β-Si3N4(0001) surface with 6.0 NH2 groups and 6.0 NH groups per nm², etch step (*N)2(*NH)Ge(NH2) + HCl(g) → (*N)2(*NH)GeCl + NH3(g) (HCl replacing NH2; Ge in place of the reacting Si atom), cell area 1.50 nm²
functional: r²SCAN+rVV10
remark: this method missed its lab check on barriers; a higher saddle may lie on the way; the saddle covers only a later part of the step
barrier height relative to the separated reactants: 0.17 eV

amorphous HfSiO4 network, reaction Si-O + H2S → Si-SH + H-O of one molecule with one Si-O bond, one 1.61 Å site chosen for low transition-state and product energies, attacked Si having 4 O nearest neighbours, leaving O having 1 Si and 1 Hf, at an angle of 137° to the bond
functional: PBE0-D3(BJ) on r²SCAN+rVV10 geometries
remark: barely checked against measurements; a learned potential made the glass; other bonds change too; probably about 0.2 eV too low, to judge by coupled cluster on molecules; the search is unsure in glasses with a metal; the highest of 2 saddles; the attacked bond doesn't fully break; a higher saddle may lie on the way
barrier height ΔE‡ relative to the infinitely separated molecule and glass: 0.18 eV